DFT results

CsClO<sub>3</sub> (cesium chlorate) in R3m, no. 160 / r2SCAN (remark: signs depend on the cell's orientation) / piezoelectric constant e<sub>15</sub> -0.09 C/m² / piezoelectric constant e<sub>22</sub> 0.03 C/m² / piezoelectric constant e<sub>31</sub> -0.07 C/m² / piezoelectric constant e<sub>33</sub> -0.10 C/m²
HfTi2O in Cmmm / r2SCAN / ħω_p 3.8 eV / ⟨v_F²⟩^(1/2) 0.41 ×10⁶ m/s / N_↑(E<sub>F</sub>) + N_↓(E<sub>F</sub>) 0.49 per eV per atom / EPC constant λ 0.29 / λ<sub>tr</sub> 0.33 / phonon energy ħω where cumulative λ<sub>tr</sub>(ω) reaches λ<sub>tr</sub>/2 26 meV
samarium magnesium hydride SmMg2H7 in P4_12_12 / r2SCAN / elastic stiffness C11 127 GPa / elastic stiffness C12 52.4 GPa / elastic stiffness C13 37.8 GPa / elastic stiffness C33 128 GPa / elastic stiffness C44 47.5 GPa / elastic stiffness C66 66.8 GPa
MgAl<sub>2</sub>GeN<sub>4</sub> in I-42m, no. 121 / r2SCAN / refractive index for light polarized perpendicular to the c axis 2.102 / n (E ∥ c) 2.151
Ca2WO5 in C2, electrons / r2SCAN + SOC / (PF/τ)_max (300 K) 8.0 ×10¹⁰ W/(m K² s) / (PF/τ)_max (600 K) 13 ×10¹⁰ W/(m K² s) / (PF/τ)_max (900 K) 14 ×10¹⁰ W/(m K² s)
strontium iridium niobium oxide Sr2IrNbO6 in C2/m / r2SCAN + SOC (remark: The undoped crystal's own electrons and holes change the coefficient by 10 μV/K or more up to 10¹⁸ per cm³ at 900 K, and the second set's often at heavier doping and lower temperature too. Those values hang on the gap, and on giving electrons and holes the same relaxation time. r2SCAN usually makes a gap too narrow. HSE06 gives these bands a gap of 2.55 eV) / undoped electrical conductivity over relaxation time at 900 K 0.0039 ×10¹⁸ per Ω m s
MgMnGe2O6 in C2/c, at 300 K / r2SCAN+U / 50% quantile of the κ<sub>L</sub>-weighted phonon frequency distribution 69 1/cm / 90% quantile of the κ<sub>L</sub>-weighted phonon frequency distribution 204 1/cm
K2TcI6 in P21/c, at 300 K / r2SCAN+rVV10 / κ<sub>L</sub> along a in a single 100 nm grain 0.24 W m-1 K-1 / b-axis lattice thermal conductivity of a single 100 nm grain 0.27 W m-1 K-1 / phonon thermal conductivity in the c direction inside one 100 nm grain 0.29 W m-1 K-1
half-Heusler TiIrAs, at 600 K / r2SCAN / heat-carrier mean free path (median) 40 nm / median group speed of heat-conducting phonon modes 2.5 km/s / median τ<sub>ph</sub> (heat carriers) 13 ps
Al8C3N4 in R-3m / r2SCAN / α<sub>V</sub>/3 at 300 K 4.3 ppm/K / average linear thermal expansion coefficient between 300 and 1000 K 6.2 ppm/K / fully quasi-harmonic thermal expansion coefficient at 300 K 4.4 ppm/K / mean Gruneisen coefficient γ(300 K) 0.95 / thermal pressure slope α<sub>V</sub>·K<sub>T</sub> at 300 K 2.3 MPa/K / volumetric expansion from zero-point vibrations relative to the static lattice 0.85 % of volume
K<sub>3</sub>FeO<sub>3</sub> in C2/m, no. 12 / r2SCAN+U and HSE06 / static ε<sub>r</sub> 8.4
CaMo<sub>2</sub>O<sub>7</sub> in P2<sub>1</sub>, no. 4, electrons in the conduction band / HSE06 + SOC (remark: The electrons are so heavy that they may hop rather than move in bands, which the calculation assumes) / Seebeck coefficient S at T = 300 K and doping concentration 1e+18 cm⁻³ -735 μV K⁻¹ / Seebeck coefficient S at T = 300 K and doping concentration 1e+19 cm⁻³ -537 μV K⁻¹ / Seebeck coefficient S at T = 300 K and doping concentration 1e+20 cm⁻³ -339 μV K⁻¹ / Seebeck coefficient S at T = 300 K and doping concentration 1e+21 cm⁻³ -148 μV K⁻¹